With EAM (force field), we obtain for FePdPt2 [P4/mmm] (+0.75% uniaxial strain along [110]) a lowest optical phonon at the zone centre (negative if imaginary) of 111.2 cm⁻¹.